Calculated properties

Calculations on Ir₃PdGeSi₃ (space group Pm) with LDA yield a mean distance from the Ir site to its 10 nearest neighbours of 2.640 Å.